{"formula": "trigonal Pt1 S1 Se3 Zr1", "sg": "P3m1, #156", "xc": "DFT-LDA", "mean density of states in a window of roughly ±0.2 eV centred on E_F [states/eV per atom]": 0.191}
{"formula": "trigonal ordered TaMo0.5W0.5C", "sg": "P3m1, #156", "xc": "rSCAN", "mean atomic volume [Å³/atom]": 13.1}
{"formula": "tetragonal ordered Ca3Mg0.5Cd1.5In0.5Ga0.5", "sg": "I4mm, #107", "xc": "SevenNet-l3i5 (machine-learned potential)", "compression modulus [GPa]": 31}
{"formula": "HfSi5C6", "sg": "R3", "xc": "r2SCAN+D3(BJ)", "theoretical smallest valence-to-conduction band gap at the same k-point [eV]": 2.445}
{"formula": "tetragonal Cu1 Ir2 Ta1", "sg": "P4/mmm, #123", "case": "keeping the TaCo2Cu lattice", "xc": "SCAN", "mean density of states in a window of roughly ±0.2 eV centred on E_F [states/eV per atom]": 0.135}
{"formula": "WZrS2Se2", "sg": "P3m1", "case": "+1.6% biaxial strain in the (0001) plane", "xc": "DFT-LDA", "mean density of states in a window of roughly ±0.2 eV centred on E_F [states/eV per atom]": 0.317}
{"formula": "Ba2PdGa", "sg": "R3m", "xc": "r2SCAN meta-GGA", "lowest optical phonon frequency at Γ (imaginary shown as negative) [cm^-1]": 39.57}
{"formula": "tetragonal Ca1 Cs1 Sb1", "sg": "P4/nmm, #129", "xc": "HSE06 hybrid DFT", "mean atomic volume [Å³/atom]": 43.8}
{"formula": "monoclinic Be1 Pb2 Sn1 Te4", "sg": "P2/m, #10", "xc": "HSE06 hybrid DFT", "mean density of states in a window of roughly ±0.2 eV centred on E_F [states/eV per atom]": 0.032}
{"formula": "rhombohedral Ga1 O4 Sc1 Zn1", "sg": "R3m, #160", "case": "biaxially strained by +1.5% in the (0001) plane, cell otherwise fixed", "xc": "r2SCAN meta-GGA", "remark": "without LO-TO splitting", "top zone-centre optical mode [cm^-1]": 645}
{"formula": "monoclinic calcium metatantalate (CaTa2O6)", "sg": "C2/m, #12", "xc": "DFT-LDA", "remark": "doubtful: it includes the strain energy of another functional's geometry", "heat of formation [eV/atom]": -3.31}
{"formula": "hexagonal Ca2 Te3 Zn1", "sg": "P6322, #182", "xc": "HSE06 hybrid DFT", "remark": "doubtful: the cell and its end members may not have kept one structure", "mixing energy relative to CaTe and ZnTe in the P63/mmc structure [meV/atom]": 77.82}
{"formula": "tetragonal Ge1 Hg1 Rb2 Se4", "sg": "I-42m, #121", "case": "-1.5% equibiaxial strain in (100)", "xc": "r2SCAN meta-GGA", "strain energy per atom [meV/atom]": 2.499, "average in-plane stress (tensile positive) [GPa]": -0.903}
{"formula": "Ba3Mg3SbAs2H3", "sg": "R3", "xc": "DFT (PBEsol)", "mean atomic volume [Å³/atom]": 22.5}
{"formula": "trigonal Ba1 Bi1 O6 Sb1", "sg": "P312, #149", "case": "keeping the BaBiAsO6 lattice", "xc": "MN12-SX", "theoretical smallest valence-to-conduction band gap at the same k-point [eV]": 4.024}
{"formula": "CsHTe3", "sg": "P21", "xc": "r2SCAN meta-GGA", "volumetric mass density [g cm⁻³]": 4.192, "⟨d_NN⟩ [angstrom]": 2.528, "lattice parameter a [angstrom]": 5.971, "cell length b [angstrom]": 9.628, "c lattice constant [angstrom]": 7.715, "conventional unit cell angle β [degrees]": 112.7}